Simulation summary

Al2O3 with a crystalline Nb3WC4 metal gate, with 2 O/nm² at the interface
functional: DFT (r2SCAN)
remark: a learned potential made the glass
separated-electrode WF: 5.390 eV
work of separation W_sep without relaxation: 2.156 J m-2

Pt5Ga3/6H-SiC(000-1) stack
functional: DFT (r2SCAN)
interfacial energy σ: 0.81 J m-2

film of W5Si3(101) on Cu3Sn(100)
functional: r²SCAN+rVV10
ideal work of separation (W_sep): 2.97 J m-2
minimum interfacial distance: 2.43 Å
contact potential difference V_CPD: 0.05 eV

Amm2 KNbO3(010) on Pnma YFeO3(001)
functional: r²SCAN+rVV10
ideal work of separation (W_sep): 2.39 J m-2
minimum interfacial distance: 2.02 Å
interfacial dipole: 0.28 eV

Al2O3 with a crystalline PtRu metal gate
functional: r²SCAN with HSE06 band edges
remark: a learned potential made the glass; doubtful
hole injection barrier: 3.274 eV

bilayer TaSe2I2
functional: r²SCAN+rVV10
layer-breathing force constant per unit area (Kz): 36.1 GPa/nm
shear stiffness: 8.4 GPa/nm
interlayer gap measured between outermost atom centers: 2.632 Å

Ba2MgWO6(110) grown on InGaAs2(112) [zincblende (110)]
functional: r²SCAN+rVV10 with HSE06 band edges
VBO (Ba2MgWO6 relative to InGaAs2): -3.20 eV
CBO (Ba2MgWO6 relative to InGaAs2): 0.53 eV

Be in place of Ga at the interface of Pd(001) on GaAs(001), 1.56×10¹⁴ per cm²
functional: hybrid DFT (HSE06)
remark: a nearly equal site gives another shift; a lone dopant may differ; an idealized interface; the same calculation in r2SCAN failed its lab check on Si and Ge
substitutional impurity energy on the gallium site in the bulk region of GaAs, referenced to the principal interface site: 0.62 eV
energy of the impurity replacing Ga in the third atomic layer of GaAs with respect to the main interface site: 0.06 eV
energy on the Ga site in the first atomic layer of GaAs relative to the main interface site: 0.00 eV